{"formula": "Y6Co2Ga", "sg": "Immm", "xc": "r²SCAN", "remark": "metallic, and in good metals electrons carry most of the heat", "Pugh's ratio B/G": 1.79, "longitudinal elastic wave velocity (vl) [km/s]": 4.17, "S-wave velocity VS [km/s]": 2.36, "average speed of sound [km/s]": 2.62, "ΘD [K]": 267, "amorphous limit of the lattice thermal conductivity [W/(m K)]": 0.58}